Simulation summary

| crystal | space group | method | remark | atomic volume [Å^3/atom] |
|---|---|---|---|---|
| HgAs2 | Fmmm | PBEsol | doubtful: two programs disagree under PBEsol | 21.9 |
| Pb₂HgSnSe₄ | R-3m, #166 | PET-OMat-S (machine-learned potential) | - | 28.0 |